Simulation summary

Within DFT-LDA, the tetragonal polymorph of ZrO2 (P42/nmc) with 3.12% of its cation sites taken by Ba and 6.25% by Nb (stress-free, one quasi-random Zr29Nb2BaO64 cell) (remark: the same calculation in r2SCAN+rVV10 missed its lab check; the cell is held, and may deform if free) is found to have a mean static permittivity (at fixed strain) of 40.5, a lowest principal static permittivity (at fixed strain) of 23.0, a middle principal static permittivity (at fixed strain) of 46.9 and a highest principal static permittivity (at fixed strain) of 51.5.
Within rev-vdW-DF2, AlHCl(a) → AlH(a) + Cl(a) on the Al-terminated (001) face of θ-CuAl2 (remark: this method puts whole depositions too far uphill) is found to have a reaction energy (each species adsorbed separately) of 0.02 eV.
Within LAK with a full core hole on r2SCAN geometries, an O atom (neighbours Zn at 1.90 Å (which has 4 O), Zn at 1.98 Å (4 O), In at 2.13 Å (5 O), In at 2.57 Å (6 O)) in indium zinc oxide (amorphous, 1 In per 3 Zn) (defect-free, quenched sample 3, 1 eV broadening, energy scale calibrated to ZnO's measured peak) (remark: not checked against measurements; a learned potential made the glass) is found to have a peak cross-section of the O K-edge absorption (1st of 2 peaks) of 1.04 Mb and a peak cross-section of the O K-edge absorption (2nd of 2 peaks) of 0.48 Mb.
Within r2SCAN ΔSCF on r2SCAN+rVV10 geometries, a surface Zr atom (bonded to 6 O, and to N of the adsorbate; 1.5 Å below the adsorbate-free surface's top heavy atom; one of 2 alike) beside the adsorbed product of the step O-Zr(NMe2)3* + O3 → O-Zr(NMe2)2(NMeCH2-OOOH)* (earlier: Zr(NMe2)4 binds at O-H and loses NMe2 as HNMe2) on ZrO2(-111) (monoclinic, hydroxylated, bridging OH at 4.5 nm⁻²) (coverage 0.75 per nm²) (remark: its lab check passed, but had no case like this; its calibration, in a metal, may not carry over; the product may have lower forms; less sure for a transition metal in a compound) is found to have a core-level Zr 3d5/2 binding energy (from the vacuum level of the adsorbate-free surface, calibrated to one measured line) of 186.04 eV.